DFT results

NbTe₂ [Fmm2, No. 42] by r2SCAN+rVV10 => hyperbolic spectral bandwidth Δ(ħω) 0.04 eV, ⟨ε2^inter⟩ (800–2500 nm) 7.5
MnSn4Se5 [I4] by r2SCAN+rVV10 => average spin moment per Mn atom including induced moments 5 μB
C₃H₁₁N₆O₃PS₂ [P1̄, No. 2] by r2SCAN+rVV10 => phosphorus electric field gradient (Vzz) -4.84 ×10²¹ V/m², electric field gradient asymmetry η at the phosphorus nucleus 1
C10H22O2Sn [P-1] by r2SCAN+rVV10 => elastic constant C44 8.1 GPa, elastic constant C55 6.0 GPa, elastic constant C66 3.5 GPa, elastic constant C14 1.4 GPa, elastic constant C15 0.0 GPa, elastic constant C16 0.7 GPa